Calculations on Ga substituting for Zn (site 2 of 2) in Cs2Zn3S4 (Ibam) (1 in 12) with r2SCAN yield a net spin magnetisation per cell of 1 μ_B and a maximum local spin moment of 0.258 μ_B.
With PBEsol, we obtain for Lu4SO7 (Cm) a bulk elastic modulus of 135 GPa.